DFT results

HSE predicts that CsPbBiF6 (C2/m) has a computed bandgap energy of 5.09 eV.
r²SCAN gives K2Ba2W3O12 (C2, no. 5) a bulk modulus K of 22 GPa.